Computed values

[DD-PBE0 on HSE06 geometries] cubic diamond (carbon), nearest-neighbor Mg_C–Be_C pair, charge 0, spin 1, about C3v symmetry, nucleus: C with 3 C at 1.49 to 1.51 Å and 1 Mg at 2.00 Å, with the most spin, mean of 3 alike: ¹³C isotropic hyperfine parameter a_iso = 52.2 MHz, dipolar ¹³C hyperfine coupling constant T (A∥ = a_iso + 2T) = 25.0 MHz, local spin population from Voronoi analysis = 0.427 electrons
[PBEsol on HSE06 geometries] 4H-silicon carbide (space group P6_3mc, #186), complex formed by vanadium at the Si position and P at the Si position, 4H polytype, charge +1, spin 1/2, on the quasi-cubic site of Si and the quasi-cubic site of Si, about C1 symmetry, nucleus: C with 3 Si at 1.87 to 1.88 Å and 1 V at 1.98 Å, 1.98 Å from the atom with the most spin: ¹³C isotropic hyperfine parameter a_iso = -15.3 MHz, dipolar ¹³C hyperfine coupling constant T (A∥ = a_iso + 2T) = 0.82 MHz, local spin population from Voronoi analysis = -0.001 electrons